Calculations on Y,H-codoped monoclinic HfO₂ (P21/c) with Y on 3.12% of cation sites and H on 1.56% of anion sites (fully relaxed, single Hf₃₁YO₆₃H SQS) with r2SCAN meta-GGA (remark: not checked against measurements) yield a computed VBM–CBM gap (counting any defect levels) of 4.64 eV.

With r²SCAN+rVV10, we obtain for B3-type Al₀.₇₅Sc₀.₂₅N with cation-site occupancies of 4.17% Mg and 4.17% Zr (fully relaxed, single Al₃₂Sc₁₂Zr₂Mg₂N₄₈ SQS) (remark: the same calculation in HSE06 missed its lab check) a computed VBM–CBM gap (counting any defect levels) of 2.96 eV.